{"compound": "ordered Mg₀.₅Hg₀.₅Se₀.₅S₀.₅", "space_group": "P3m1, no. 156", "method": "HSE06", "calculated direct gap E_g^dir [eV]": 1.51}